First-principles data

We ran DFT (r2SCAN) on hexagonal aluminum tungsten nitride (Al4W3N8) in No. 194 and found that its bulk modulus is 302 GPa.
When cubic Ga10Ge3P16Zn3 in No. 218 is calculated with DFT (r2SCAN), the bulk modulus is 86 GPa.
When tetragonal Nb4SbSi2Ti in No. 140 is calculated with DFT (r2SCAN), the bulk modulus is 182 GPa.
When tetragonal OSeZr in No. 129 is calculated with r2SCAN+rVV10, the bulk modulus is 156 GPa.
We ran r2SCAN+rVV10 on LiBiTeO6 in P42nm and found that its bulk modulus is 130 GPa.
When trigonal AlB26C6MgN20Na in No. 149 is calculated with DFT (r2SCAN), the bulk modulus is 121 GPa.
When tetragonal tantalum molybdenum telluride (Ta2MoTe2) in No. 139 is calculated with r2SCAN+rVV10, the bulk modulus is 68 GPa.
We ran DFT (r2SCAN) on Ir3CuSn4 in Pmn21 and found that its bulk modulus is 145 GPa.
When CsBa2LaGe4 in Pmmn is calculated with DFT (r2SCAN), the bulk modulus is 25 GPa.
When trigonal nickel manganese oxide (Ni5MnO6) in No. 151 is calculated with r2SCAN+U, the bulk modulus is 202 GPa.
When trigonal silver zirconium tin sulfide (Ag4ZrSnS6) in No. 143 is calculated with DFT (r2SCAN), the bulk modulus is 70 GPa.
When quadruple perovskite Cu3Fe4O12Y in No. 204 is calculated with r2SCAN+U, the bulk modulus is 211 GPa.
We ran DFT (r2SCAN) on W5B6 in P63/mmc and found that its bulk modulus is 307 GPa.
When HgZn3S4 in Pmn21 is calculated with DFT (r2SCAN), the bulk modulus is 73 GPa.
We ran DFT (r2SCAN) on tetragonal Ti-Re compound TiRe2 in No. 139 and found that its bulk modulus is 288 GPa.
When cubic zirconium nickel tin antimonide (Zr26Ni27Sn26Sb) in No. 216 is calculated with DFT (r2SCAN), the bulk modulus is 129 GPa.